First-principles data

When NiCO5 [P1] (spins up-up-down-down) is calculated with HSE06, the magnetic moment is 0.0 μ_B/atom.
We ran GGA-PBEsol on the vanadium ruthenium germanide VRu4Ge3 [I4/mmm] and found that its magnetic moment is 0.1 μ_B/atom.
When W4CoAl3 [Cm] is calculated with GGA-PBEsol, the magnetic moment is 0.1 μ_B/atom.
We ran HISS on Mn4P3 [C2/m] and found that its magnetic moment is 1.6 μ_B/atom.
We ran GGA-PBEsol on the sodium iron tin selenide Na2FeSnSe4 [I-4] (remark: not the ground state) and found that its magnetic moment is 0.0 μ_B/atom.
When intermetallic MnFe3PtNi [Pmm2] (2.5 GPa) is calculated with HSE06, the magnetic moment is 2.3 μ_B/atom.
When the molybdenum platinum sulfide MoPt2S6 [C2/m] is calculated with rev-vdW-DF2, the magnetic moment is 0.2 μ_B/atom.
We ran GGA-PBEsol on MoIr3Mn2 [C2/m] (remark: not the ground state) and found that its magnetic moment is 0.4 μ_B/atom.